DFT results

r2SCAN+D3(BJ) gives vacancy-ordered double perovskite Rb2SnCl6 (ε_[001] = -1%, uniaxial) a static k value of 5.9. HSE gives ordered In0.875Al0.125N in No. 156 a calculated minimum direct band gap of 0.939 eV. GFN1-xTB (tight binding) predicts that ordered AlP0.8Sb0.2 in No. 82 has a cell volume per atom of 21.8 A^3/atom. SCAN+rVV10 gives Li3Ta2BiO9 in P-3m1 a calculated minimum direct band gap of 2.560 eV. GGA-PBEsol gives Cu3CdZn2S6 in No. 156 a cell volume per atom of 18.8 A^3/atom. r2SCAN+D3(BJ)-ATM gives CsRb3Br3I in Amm2 (remark: doubtful) an orientationally averaged effective hole mass (harmonic average) of 1.946 m_e. PET-OMat-S (machine-learned potential) predicts that Ti3Mo2Pt in P4/mmm (at 4 GPa) (remark: without LO-TO splitting) has a top zone-centre optical mode of 284 cm-1. MS2 predicts that Cu7Ge in Fm-3m (+1.5% shear strain between [110] and [001]) has a calculated bandgap energy of 0.00 eV.